DFT results

r2SCAN predicts that Y6In2GaP3 (C2/m) has a longitudinal speed of sound in a polycrystal of 4.818 km/s, a transverse speed of sound in a polycrystal of 2.747 km/s and an elastic Debye temperature of 308.1 K.
HISS predicts that Ni2TaAl3 (Cmmm) has a density of states within about 0.2 eV of the Fermi level of 0.349 states/eV per atom.
LDA predicts that InPO4 (I41/amd) has a calculated smallest direct gap of 3.077 eV.
r2SCAN gives beta-Si3N4 (P63/m) (+1% biaxial strain in the (0001) plane) a strain normal to the (0001) plane of -0.374 %.
HSE06 gives Mo3WO12 (P4) a calculated band gap of 1.3 eV.
r2SCAN predicts that Mg2LaInSi (I4mm) has a volume of 24 Å³ per atom.
r2SCAN gives Sc2GaN3 (I4/mmm) a volume of 11 Å³ per atom.
PBEsol predicts that BaSrTiNbO6 (F-43m) (on the lattice of BaSrZrNbO6) has an electron-phonon coupling constant λ of 0.262 and an electrons' mean free path at 300 K of 7.582 nm.
vdW-DF-C09 gives CsSbS2 (R-3m) a formation energy of -0.9 eV per atom.
rev-vdW-DF2 gives AuFeI4 (I-4) (remark: not the ground state; doubtful: it includes the strain energy of another functional's geometry) a formation energy of -0.3 eV per atom.
SCAN gives SrMgPdSi2 (F222) a density of states within about 0.4 eV of the Fermi level of 0.331 states/eV per atom.
WC gives Cr2Mn (Cmcm) (+1.6% biaxial strain in the (010) plane, other dimensions held) a density of states within about 0.2 eV of the Fermi level of 1.280 states/eV per atom.
r2SCAN+D3(BJ)-ATM gives LuSc3N2O3 (Cm) a mean electronic relative permittivity of 5.393 and a long-wavelength refractive index (mean over directions) of 2.322.
PBEsol predicts that Nb3VSi2C2 (P3m1) has a volume of 13 Å³ per atom.
N12-SX predicts that IrIn2 (Fm-3m) has a calculated band gap of 0.0 eV.
HISS gives CdMg2S2Se (R3m) (at 2 GPa) (remark: without LO-TO splitting) a highest zone-center phonon of 364 cm⁻¹.
PBEsol gives Zr3Pt6Fe2Co (C2/m) a mean distance from the Pt site to its 12 nearest neighbours of 2.770 Å.
LDA predicts that Al3P2As (Imm2) has a bulk modulus of 85 GPa.
PBEsol gives Sn3Se4Te2 (P-3m1) a density of states within about 0.2 eV of the Fermi level of 0.248 states/eV per atom.
r2SCAN gives stannite Cu2MnSnS4 (+0.5% biaxial strain in the (110) plane) a strain normal to the (110) plane of -0.413 %.
MACE-MPA-0 (machine-learned potential) predicts that SrAgO2 (P4/mmm) has a lowest optical phonon at the zone centre (negative if imaginary) of 66.38 cm⁻¹.
PBEsol gives Ag2CaSnCl6 (R3) a calculated band gap of 2.8 eV.
r2SCAN gives Pd3Se2 (R32) (at 2.5 GPa) a density of states within about 0.2 eV of the Fermi level of 0.354 states/eV per atom.
PET-MAD-S 1.6 (machine-learned potential) predicts that Al6PAs5 (C222) (-0.75% biaxial strain in the (001) plane) has a mean lattice thermal conductivity at 300 K of 52.97 W/(m K) and a mean lattice thermal conductivity at 300 K with a single isotope of each element of 52.97 W/(m K).